When Ta_V[0] (5-fold site) in V7Ta3Ge6 in P-62m, No. 189 (32 atoms per supercell) is calculated with rMS-RPBEl, the density of states N(E) averaged over approximately EF ± 0.4 eV is 0.636 states/eV per atom.